Calculated properties

Within r²SCAN, monoclinic Na4La2TcReN8 (C2, no. 5) (remark: doubtful: it includes the strain energy of another functional's geometry) is found to have an energy of mixing from Na2LaReN4 and Na2LaTcN4 in the I-4 structure of 0.062 meV/atom.